Calculated properties

formula & symmetry & system & functional & result \\
\hline
ZnYPS & - & neutral $\mathrm{V_{Zn}}$ defect in a sheet, 32-atom simulation cell & HSE06 & computed largest E$_g$ near the Fermi energy 1.690 eV; computed energy gap between occupied and unoccupied states 0.000 eV \\
AlZn$_2$AuLa$_4$ & C2/m & - & HSE06 & computed energy gap 0.0 eV \\
Hf2AlGe4 & P-4m2 & - & HISS & bulk modulus K 114 GPa \\
NiB4 & R-3m & (11-20) surface, 5.8 Å film & r2SCAN & specific surface energy 2.3 J/m2 \\
HfY$_2$P$_3$ & I4/mmm & - & HSE03 & computed energy gap 0.0 eV \\
Re2S3Se & P-1 & - & N12-SX & computed energy gap 1.6 eV \\
In$_6$N$_3$PAs$_2$ & P31m & - & MS-B86bl & near-Fermi-level density of states (DOS, window half-width ≈ 0.4 eV) 0.140 states/eV per atom \\
Al$_6$CoRh$_2$Ru$_3$ (001) & Immm & 18.8 Å thick film & r2SCAN+rVV10 & specific surface energy 2.7 J/m2 \\
Ge$_3$Te$_4$ & C2/m & - & MS2 & near-Fermi-level density of states (DOS, window half-width ≈ 0.4 eV) 0.436 states/eV per atom \\
MnFe3Se4F4 & P3m1 & - & rev-vdW-DF2 & formation enthalpy -1.0 eV per atom \\
InAl2B2As5 & P1 & - & HSE06 & computed largest E$_g$ near the Fermi energy 0.871 eV; computed energy gap between occupied and unoccupied states 0.871 eV \\
B-Ta$_2$O$_5$ & - & $\mathrm{Ge_{Ta}}$ defect, site fraction 1/8 & PET-OMat-S (machine-learned potential) & substitution energy E$_{sub}$ 6.7 eV \\